DFT results

[MACE-MPA-0 (machine-learned potential)] Hf2NbCN2 [I4mm, No. 107]: volume per atom = 11.7 Å³/atom
[TM] Ti2V13W12 [Cm], far pair: average DOS within approximately ±0.4 eV of the Fermi level = 1.096 states/eV per atom
[HSE06] (11-20)-oriented ordered Ga0.25Al0.75As0.25Sb0.75 surface [P3m1, No. 156], 6.4 Å thick: ionization potential (IP) = 5.49 eV
[HSE06] CdGa4P4S [Cm, No. 8]: lattice constant a = 6.739 Å, unit-cell parameter b = 3.892 Å, c = 16.32 Å, density = 4.287 g/cm³, average nearest-neighbor distance = 2.371 Å, mean interatomic distance between sulfur and its 4 nearest neighbouring atoms = 2.479 Å
[LDA] (100)-oriented ordered Hg0.75Zn0.25Se surface [I-42m, No. 121], 15.0 Å thick: conduction band minimum below the vacuum level = 5.63 eV
[OFR2] Ti3TaRu2 [P4/mmm, No. 123]: average DOS within approximately ±0.4 eV of the Fermi level = 0.652 states/eV per atom
[r²SCAN] YScAgCu [P4mm], Cd substituting for Cu, 1 in 8: substitutional energy = 0.01 eV
[r²SCAN] ZrRh8Sb2 [Immm], (001) surface, 6.1 Å film: average nearest-neighbor distance = 2.655 Å, film thickness (nucleus to nucleus) = 4.347 Å, shortest nearest-neighbor distance = 2.625 Å